First-principles data

| compound | symmetry | system | theory | remark | result |
|---|---|---|---|---|---|
| rock-salt titanium monocarbide | #225 | - | LDA | - | D(E) averaged from about 0.4 eV below to about 0.4 eV above E_F 0.158 states/eV per atom |
| Ca4CuZn | #123 | - | PET-OMat-S (machine-learned potential) | - | G_VRH 15.18 GPa; Young's modulus (Voigt–Reuss–Hill average) 37.90 GPa; elastic constant C11 49.05 GPa; elastic constant C12 12.63 GPa; elastic constant C13 16.28 GPa; elastic constant C33 38.22 GPa |
| Hf4RhPd | P4/mmm | - | PBEsol | - | ρ(300 K) 26.0 uOhm cm |
| BaAg2GeSSe3 | P1 | +2% uniaxial strain along [100], other dimensions held | PBEsol | without LO-TO splitting | highest Γ-point phonon frequency 352 cm-1 |